DFT results

compound  symmetry  functional  result
FrIF<sub>2</sub>  R-3m  r²SCAN  mean atoms-in-molecules (AIM) charge on Fr 0.94 e; mean atoms-in-molecules (AIM) charge on I 0.54 e; mean atoms-in-molecules (AIM) charge on F -0.74 e
orthorhombic I  Cmce  r2SCAN+rVV10  mean atoms-in-molecules (AIM) charge on I 0.00 e
La<sub>5</sub>FePb<sub>3</sub>  P6<sub>3</sub>/mcm  r²SCAN  mean atoms-in-molecules (AIM) charge on La 1.25 e; mean atoms-in-molecules (AIM) charge on Fe -1.03 e; mean atoms-in-molecules (AIM) charge on Pb -1.74 e
Hf9W4S  P63/mmc  r²SCAN  mean atoms-in-molecules (AIM) charge on Hf 0.87 e; mean atoms-in-molecules (AIM) charge on W -1.53 e; mean atoms-in-molecules (AIM) charge on S -1.73 e
NaAg<sub>2</sub>SbCl<sub>8</sub>  P-1  r2SCAN+rVV10  mean atoms-in-molecules (AIM) charge on Na 0.89 e; mean atoms-in-molecules (AIM) charge on Ag 0.64 e; mean atoms-in-molecules (AIM) charge on Sb 2.25 e; mean atoms-in-molecules (AIM) charge on Cl -0.55 e
Zn<sub>2</sub>MnSbO<sub>6</sub>  P1  r2SCAN+U  mean atoms-in-molecules (AIM) charge on Zn 1.36 e; mean atoms-in-molecules (AIM) charge on Mn 1.88 e; mean atoms-in-molecules (AIM) charge on Sb 3.05 e; mean atoms-in-molecules (AIM) charge on O -1.28 e
Ag3HfBr2F6  C2/m  r²SCAN  mean atoms-in-molecules (AIM) charge on Ag 0.78 e; mean atoms-in-molecules (AIM) charge on Hf 2.90 e; mean atoms-in-molecules (AIM) charge on Br -0.33 e; mean atoms-in-molecules (AIM) charge on F -0.76 e
C<sub>2</sub>H<sub>14</sub>F<sub>4</sub>O<sub>5</sub>SZr  P-1  r2SCAN+rVV10  mean atoms-in-molecules (AIM) charge on Zr 2.85 e; mean atoms-in-molecules (AIM) charge on H 0.41 e; mean atoms-in-molecules (AIM) charge on C -0.19 e; mean atoms-in-molecules (AIM) charge on O -1.29 e; mean atoms-in-molecules (AIM) charge on S 1.24 e; mean atoms-in-molecules (AIM) charge on F -0.77 e